orthorhombic La3Au4Si4 in Immm was studied in r2SCAN, where its incompressibility equals 105 GPa, its G-modulus equals 56 GPa and its Young's modulus equals 142 GPa.